compound, symmetry, case, theory, remark, defect formation energy [eV]
GeSi3C3Sn, "P3m1, #156", "neutral silicon-site vacancy (next to 3 C), 32-atom cell, from the pure elements", MACE-MPA-0 (machine-learned potential), -, -0.77
AuSn4, "C2/c, #15", "neutral nitrogen at an interstitial site, 30-atom cell, from the pure elements", DFT (PBEsol), -, 1.16
Si4C3Ge, Amm2, "neutral C interstitial, 48-atom cell, from the pure elements", PET-MAD-S 1.6 (machine-learned potential), -, 3.26
SiO2, P21, "neutral Si vacancy (site 1 of 2), 36-atom cell, O-rich", DFT (PBEsol), -, 7.36
rhombohedral LaGaO3, R-3c, "neutral Ga-on-La antisite, 30-atom cell, from the pure elements", DFT (PBE), doubtful: it includes the strain energy of another functional's geometry, 5.51
Mg2SnSiN4, "I-4, #82", "neutral silicon-site vacancy, 40-atom cell, from the pure elements", DFT (PBEsol), -, 12.14
M'-YTaO4, "P2/c, #13", "neutral yttrium antisite on the tantalum site, 24-atom cell, from the pure elements", DFT (PBE), doubtful: it includes the strain energy of another functional's geometry, 4.33
WMo3S3Se5, "P3m1, #156", "neutral interstitial tungsten, 36-atom cell, from the pure elements", PBE+D3(BJ), "doubtful: the cells may differ in a second way, such as a distortion that only some of them made, so their differences needn't come from the stated change", 4.11
Nb6BiSb, "Pm-3, #200", "neutral antimony-site vacancy, 32-atom cell, from the pure elements", DFT (PBEsol), -, 5.80
ordered Mg0.2Zn0.8O, "Cm, #8", "neutral zinc-site vacancy (site 3 of 4), 30-atom cell, from the pure elements", DFT (PBE), -, 5.43
Pt7PdGeSi7, Pm, "neutral Si vacancy (site 4 of 7), 32-atom cell, from the pure elements", PET-OMAD-S (machine-learned potential), -, 1.35
TiMoS2Se2, "P3m1, #156", "neutral selenium antisite on the sulfur site (next to 3 Mo), 24-atom cell, from the pure elements", RPBE, doubtful: it includes the strain energy of another functional's geometry, 0.21
Ge7C, "P3m1, #156", "neutral carbon-site vacancy, 32-atom cell, C-rich", PET-MAD-S 1.6 (machine-learned potential), -, -1.36
r-TiAl2, -, "neutral titanium antisite on the aluminum site (next to 8 Al and 4 Ti), 24-atom cell, Al-rich", DFT (PBE), -, 1.86
SnGeO2, P4/nmm, "neutral Ge vacancy, 32-atom cell, from the pure elements", rVV10, -, 1.65
ZrTaAlC, "P-3m1, #164", "neutral zirconium-site vacancy, 32-atom cell, from the pure elements", DFT (PBEsol), doubtful: it includes the strain energy of another functional's geometry, 5.99
Ge3Si5, R3m, "neutral Ge vacancy (site 1 of 3), 32-atom cell, Ge-rich", rSCAN, doubtful: it includes the strain energy of another functional's geometry, 2.86
ReTcO6, P4/mmm, "neutral Tc vacancy, 32-atom cell, from the pure elements", DFT (PBEsol), doubtful, 10.69
ordered InP0.5As0.5, "R3m, #160", "neutral phosphorus-site vacancy, 28-atom cell, from the pure elements", SevenNet-0 (machine-learned potential), -, 1.60
GePb2, "I-4m2, #119", "neutral germanium antisite on the lead site (next to 2 Ge and 2 Pb), 30-atom cell, Pb-rich", PET-OMat-S (machine-learned potential), -, -0.92
BaSrHfTiO6, "F-43m, #216", "neutral barium-site vacancy, 40-atom cell, from the pure elements", vdW-DF-cx, doubtful: it includes the strain energy of another functional's geometry, 9.63
TaTiCN, "P4/mmm, #123", "neutral tantalum-site vacancy, 32-atom cell, from the pure elements", DFT (PBE), -, 2.48
Na2ZnBr4, "Pnma, #62", "neutral bromine-site vacancy (site 1 of 3), 28-atom cell, from the pure elements", PBEsol+D3, doubtful: it includes the strain energy of another functional's geometry, 4.14
LaYNb2O8, "C2, #5", "neutral yttrium antisite on the niobium site (site 1 of 2), 24-atom cell, from the pure elements", DFT (PBE), doubtful: it includes the strain energy of another functional's geometry, 3.82